DFT results

Crystal & Case & Functional & Result \\
\hline
TS of the ligand exchange Al(CH$_{3}$)$_{3}$(g) + Si$_{2}$H$_{6}$(g) → AlH(CH$_{3}$)$_{2}$(g) + CH$_{3}$SiH$_{2}$SiH$_{3}$(g) & along the singlet reaction coordinate & ωB97X-D3(BJ) & magnitude of the imaginary wavenumber 337 cm-1; internuclear distance R(Al–Si) of the additional bond between the two reactant fragments 2.61 Å; MBO of the extra Al–Si bond between the two reactants 0.28; sum of Hirshfeld charges on the atoms of the first reactant 0.06 e \\
transition state of the gas-phase reaction Zr(N(CH3)2)4 + cyclo[NHSiH2NHSiH2] → Zr(cyclo[NSiH2NHSiH2])(N(CH3)2)3 + HN(CH3)2 & singlet path; second reactant: a molecular model of a silazane ring of two Si; surface modeled: silicon nitride & ωB97X-D3(BJ) & magnitude of the imaginary wavenumber 1132 cm-1; sum of Hirshfeld charges on the atoms of the first reactant 0.12 e \\